DFT results

orthorhombic PrNiO3 (space group Pnma, orthorhombic) (ion: O, by: vacancy, directions: 3) was studied in a learned potential (on structures that it relaxed and DFT didn't), where its 3D percolation barrier for oxygen vacancy hopping, computed with a machine-learning force field (MLFF) equals 0.96 eV.
rhombohedral Ba4Ce3HfO12 (space group R-3c, rhombohedral) (ion: O, by: vacancy, directions: 3) was studied in a learned potential (on structures that it relaxed and DFT didn't), where its 3D percolation barrier for oxygen vacancy hopping, computed with a machine-learning force field (MLFF) equals 1.03 eV.
ZnO (space group Pm-3n) (ion: O, by: vacancy, directions: 3) was studied in a learned potential (on structures that it relaxed and DFT didn't), where its 3D percolation barrier for oxygen vacancy hopping, computed with a machine-learning force field (MLFF) equals 1.42 eV.